Simulation summary

otherwise hydrogen-covered silicon (001)-(2×1) surface with SB steps in the rebonded configuration, reaction C2H2(g) → C2H2* (addition to dangling bonds; one C atom bonds to each site) at two neighbouring rebonded atoms at a step's foot (bare Si and bare Si), slab model with a 4.73 nm² lateral cell / HSE06-D3(BJ)//r2SCAN+rVV10 (remark: r2SCAN+rVV10 missed its lab check on barriers; a barrierless path may exist) / energy barrier measured from the adsorbed state 0.06 eV / apparent barrier referenced to separated reactants -0.94 eV / backward reaction barrier 2.47 eV / overall activation energy, largest rise from any state to a later one 0.06 eV